First-principles data

crystal & symmetry & theory & result \\
\hline
TlAg3TiTe4 & P-43m & r2SCAN+rVV10 shifted to the HSE06 gap & direct absorption at 589 nm 0.00 per μm; efficiency of an ideal solar cell 0.5 μm thick by direct absorption 15.3 % \\
GaMn$_3$V$_4$ & Pmmm & r2SCAN & electrons per atom (filled shells, V 3d) 3.9; band centre from the Fermi level (filled shells, V 3d) -1.80 eV; electrons per atom (filled shells, Mn 3d) 5.8; band centre from the Fermi level (filled shells, Mn 3d) -2.44 eV; electrons per atom (filled shells, Ga 4s) 1.2; band centre from the Fermi level (filled shells, Ga 4s) -7.18 eV \\
CuPd$_3$Nb$_2$ & P4/mmm & r2SCAN & reflectance (450 nm) 55 %; reflectance (550 nm) 61 %; reflectance (633 nm) 66 %; reflectance (650 nm) 67 % \\
PtSi$_4$P$_4$ & P1 & r2SCAN & elastic constant (C45) 2.4 GPa; elastic constant (C46) -1.9 GPa; elastic constant (C56) -4.9 GPa \\